Simulation summary

r²SCAN run on HfO8Ti2V [P-1, #2] finished: maximum spin magnetic moment on a single atom = 0.801 μ_B
r²SCAN run on IrTe2 (iridium ditelluride) [C2/m, #12], (100) slab, film 10.0 angstroms in thickness finished: DOS within ~0.2 eV of EF = 0.443 states/eV per atom
PBE run on Zr3TaC4 [Pm-3m] finished: V/N = 13 Å^3/atom
PET-MAD-S 1.6 (machine-learned potential) run on MoSe2Te2W [P-6m2, #187], Sb substituting for Mo, 1 out of 4 (remark: doubtful: it includes the strain energy of another functional's geometry) finished: substitutional energy = 3.3 eV
PBE run on N3TiVW(010) [Amm2, #38], film 5.7 angstroms in thickness finished: average nearest-neighbour interatomic distance = 2.023 Å, film thickness (nucleus to nucleus) = 4.320 Å, shortest interatomic contact = 1.935 Å
PBE run on PdPtSn8 [C222, #21] finished: V/N = 25 Å^3/atom
PBE run on delafossite copper indium oxide, neutral In vacancy, 28 atoms per supercell finished: total magnetization of the cell = 3 μ_B, maximum spin magnetic moment on a single atom = 0.245 μ_B
PBEsol run on NaSb(001) [P2_1/c, #14], film 5.5 angstroms in thickness finished: average nearest-neighbour interatomic distance = 3.014 Å, film thickness (nucleus to nucleus) = 3.959 Å, shortest interatomic contact = 2.870 Å
r²SCAN run on Te (tellurium) [Pm-3m, #221] finished: DOS within ~0.2 eV of EF = 0.544 states/eV per atom, Fermi-surface average of vF = 16.09 10⁵ m/s
LDA run on ordered W0.25Mo0.75S2 [Pm, #6] finished: V/N = 17 Å^3/atom
r²SCAN run on AsGaInSb [P3m1, #156], Se substituting for Sb, x_Se = 11.1% finished: DOS within ~0.4 eV of EF = 0.107 states/eV per atom
PBEsol run on FeSi-type ruthenium monosilicide [P2_13, #198], Ge substituting for Si, 1 out of 16 finished: substitutional energy = 0.9 eV